DFT results

We ran r2SCAN on tetragonal Ni12As5 (space group No. 87) and found that its ε′(633 nm) is -4.1 and its imaginary part of the dielectric function at 633 nm is 16.
We ran r2SCAN on La3Pt4In4 (space group Immm) and found that its n(La 5d) per atom summed over filled states is 2.0, its centre of gravity of the occupied La 5d states with respect to the Fermi energy is -2.76 eV, its n(La 4f) per atom summed over filled states is 0.2, its centre of gravity of the occupied La 4f states with respect to the Fermi energy is -2.14 eV, its n(Pt 5d) per atom summed over filled states is 9.0 and its centre of gravity of the occupied Pt 5d states with respect to the Fermi energy is -3.38 eV.
When cubic La3Sb (space group No. 221) is calculated with r2SCAN+rVV10, the wavelength of the reflectance dip is 450 nm and the minimum reflectance of the dip is 39 %.
We ran r2SCAN on LaScGaAl (space group F-43m) and found that its ΔHf is -0.46 eV atom⁻¹.
We ran r2SCAN on LaWN3 (space group R3m) and found that its cohesive energy per atom with spin-orbit coupling (SOC) is 6.36 eV atom⁻¹.
We ran r2SCAN+rVV10 on monoclinic Tl2ReBr4Cl2 (space group No. 12) and found that its absolute value of the nuclear quadrupole coupling constant of chlorine is 26.0 MHz and its highest Cl NQR frequency is 13.0 MHz.
We ran r2SCAN on orthorhombic BaPdSn2 (space group No. 63) and found that its elastic stiffness constant C11 is 82.9 GPa, its elastic stiffness constant C12 is 41.5 GPa, its elastic stiffness constant C13 is 29.0 GPa, its elastic stiffness constant C22 is 93.3 GPa, its elastic stiffness constant C23 is 54.8 GPa and its elastic stiffness constant C33 is 103 GPa.
We ran r2SCAN on orthorhombic Y3Rh3Ga (space group No. 63) and found that its ε′(633 nm) is -2.4 and its imaginary part of the dielectric function at 633 nm is 17.